DFT results

Formula; Symmetry; System; Method; Remark; Result
ZrSe; No. 63; -; mBEEF; -; density of states within about 0.4 eV of the Fermi energy 0.373 states/eV per atom
YFePdSi₂; No. 119; neutral Fe vacancy defect (v(Fe)), 25-atom simulation cell; PBEsol; -; density of states within about 0.4 eV of the Fermi energy 0.587 states/eV per atom
PuO2; Fm-3m; -; PBEsol; doubtful; "density of states within about 0.4 eV of the Fermi energy 1.139 states/eV per atom; degree of spin polarisation around E_F 100 %"
TaRh₇; No. 225; substitutional Ir impurity at the Rh site (Ir(Rh)) (next to 12 Rh), 1/28 substitution; PBEsol; -; density of states within about 0.4 eV of the Fermi energy 1.002 states/eV per atom
Ca₃Cu₈Ga₃; No. 2; substitutional Hf impurity at the Ca site (Hf(Ca)) (15-fold site), 1/6 substitution; HSE06; -; density of states within about 0.4 eV of the Fermi energy 0.344 states/eV per atom
Zr₂Ti₃NbN₆; No. 156; neutral Nb-on-Zr antisite (Nb(Zr)) (site 2 of 2), 48-atom simulation cell; MS0; doubtful: the cells may differ in a second way, such as a distortion that only some of them made, so their differences needn't come from the stated change; density of states within about 0.4 eV of the Fermi energy 0.378 states/eV per atom
Ti2Si2MoC5; R3m; neutral C vacancy (next to 1 Mo and 3 Si), 40-atom cell; r2SCAN; -; density of states within about 0.4 eV of the Fermi energy 0.295 states/eV per atom
Sc₅ZrN₆; No. 12; -; r2SCAN; -; density of states within about 0.4 eV of the Fermi energy 0.127 states/eV per atom
Mg₅Ag₄Cu; No. 123; -; BEEF-vdW; doubtful; density of states within about 0.4 eV of the Fermi energy 0.273 states/eV per atom
A15 Cr₃Ge; -; substitutional Pd impurity at the Ge site (Pd(Ge)), Pd doping level: 12.5%; WC; -; density of states within about 0.4 eV of the Fermi energy 0.770 states/eV per atom
Ag₂NiCr₂Se₆; No. 12; neutral Ag-on-Cr antisite (Ag(Cr)), 33-atom simulation cell; r2SCAN; -; "density of states within about 0.4 eV of the Fermi energy 0.331 states/eV per atom; degree of spin polarisation around E_F 0.79 %; net spin magnetisation per cell 2.629 μ_B; largest on-site spin moment 2.986 μ_B"
Hf2TaSe6; -; sheet; r2SCAN; -; density of states within about 0.4 eV of the Fermi energy 0.368 states/eV per atom
1T-PtSe₂; -; substitutional Zr impurity at the Pt site (Zr(Pt)), 1/9 substitution; HISS; -; density of states within about 0.4 eV of the Fermi energy 0.081 states/eV per atom
ScTeS; No. 63; neutral Te-on-Sc antisite (Te(Sc)), 36-atom simulation cell; PBEsol; -; density of states within about 0.4 eV of the Fermi energy 0.296 states/eV per atom
NbVMo₆; No. 123; substitutional Re impurity at the Mo site (Re(Mo)) (site 2 of 3), 1/24 substitution; PBEsol; -; density of states within about 0.4 eV of the Fermi energy 0.533 states/eV per atom
HfPtNiZn; No. 216; -; PBEsol; -; density of states within about 0.4 eV of the Fermi energy 0.586 states/eV per atom
TiHf4NbC6; P3m1; V substituting for Hf (site 1 of 4), 1 in 16; LDA; -; density of states within about 0.4 eV of the Fermi energy 0.231 states/eV per atom
W₃GeSi₅; No. 42; substitutional Nb impurity at the W site (Nb(W)) (next to 3 Ge and 7 Si), Nb doping level: 16.7%; HSE06; -; density of states within about 0.4 eV of the Fermi energy 0.181 states/eV per atom
L12 VPd₃; -; -; mBEEF; doubtful: the average over energy may be far from the value at the Fermi level itself, and can even change the other way; "density of states within about 0.4 eV of the Fermi energy 1.111 states/eV per atom; degree of spin polarisation around E_F 66.89 %"
Ni₅Si; No. 59; neutral B in an interstitial position (Bᵢ), 24-atom simulation cell; HSE06; -; "density of states within about 0.4 eV of the Fermi energy 0.277 states/eV per atom; degree of spin polarisation around E_F -13.20 %; net spin magnetisation per cell 10.55 μ_B; largest on-site spin moment 0.865 μ_B"
Cu₃AsS₃Se; No. 8; substitutional Cd impurity at the Cu site (Cd(Cu)) (site 1 of 2), 1/12 substitution; LDA; -; density of states within about 0.4 eV of the Fermi energy 0.325 states/eV per atom
Ba₃Au₈Sn₃; No. 12; substitutional Cu impurity at the Au site (Cu(Au)) (8-fold site), Cu doping level: 4.17%; PBEsol; -; density of states within about 0.4 eV of the Fermi energy 0.410 states/eV per atom
Ba₂Mg₃AlGe₄; No. 115; substitutional As impurity at the Ge site (As(Ge)) (site 1 of 3), As doping level: 25%; MN15-L; -; density of states within about 0.4 eV of the Fermi energy 0.211 states/eV per atom
La₂Pd₃AgP₄; No. 21; substitutional Cu impurity at the Pd site (Cu(Pd)) (4-fold site), 1/9 substitution; r2SCAN+SOC; -; density of states within about 0.4 eV of the Fermi energy 0.309 states/eV per atom
Ge₁₅C; No. 1; -; PBEsol; -; density of states within about 0.4 eV of the Fermi energy 0.088 states/eV per atom
CaNiCu₄; No. 187; substitutional Mg impurity at the Ca site (Mg(Ca)), Mg doping level: 16.7%; LDA; -; density of states within about 0.4 eV of the Fermi energy 0.373 states/eV per atom
C15 NbCo₂; -; substitutional Zr impurity at the Co site (Zr(Co)), Zr doping level: 6.25%; PBEsol; -; density of states within about 0.4 eV of the Fermi energy 1.448 states/eV per atom
ZrNi₂Ge₃; No. 139; substitutional Si impurity at the Ge site (Si(Ge)) (7-fold site), 1/12 substitution; BEEF-vdW; -; density of states within about 0.4 eV of the Fermi energy 0.416 states/eV per atom
Mg5Y6Bi; Immm; neutral Y vacancy (next to 2 Bi, 6 Mg and 6 Y), 24-atom cell; PBEsol; -; density of states within about 0.4 eV of the Fermi energy 0.912 states/eV per atom
MoP; No. 156; substitutional As impurity at the Mo site (As(Mo)), 1/18 substitution; PBEsol; -; density of states within about 0.4 eV of the Fermi energy 0.407 states/eV per atom
Mn₃PtN; No. 115; neutral He in an interstitial position (Heᵢ), 40-atom simulation cell; PBEsol; -; "density of states within about 0.4 eV of the Fermi energy 0.806 states/eV per atom; degree of spin polarisation around E_F 4.75 %; net spin magnetisation per cell 1.726 μ_B; largest on-site spin moment 2.574 μ_B"
Ga₄AlPSb₄; No. 160; -; PBEsol; doubtful: it relaxed to a cell whose proportions differ from the given one's by over 8%; density of states within about 0.4 eV of the Fermi energy 0.054 states/eV per atom